Simulation summary

WC predicts that CdHgMg2SSe3 in Cm (remark: doubtful: it includes the strain energy of another functional's geometry) has a mixing enthalpy with respect to P3m1 Cd2Mg2SSe3 and P3m1 Hg2Mg2SSe3 of 0.360 meV per atom.